Compound  System  Functional  Distance between the zinc solute and its closest rhodium neighbor [Å]  Distance between the zinc solute and its closest aluminum neighbor [Å]  Voronoi polyhedral volume of the Zn solute atom [Å3]
Zn substituting for Rh at the Σ3 (111)[1-10] symmetric tilt grain boundary in CsCl-type RhAl  most stable site, one solute atom per 0.61 nm²  DFT-r2SCAN  2.54  2.61  14.9